Simulation summary

| Crystal | Theory | Remark | Energy change on dissociation at 0 K [eV] |
|---|---|---|---|
| the gas-phase dissociation ZnMeI⁻ → ZnMe⁻ + I | ωB97M-V//ωB97X-D3(BJ) | not checked against measurements | 2.99 |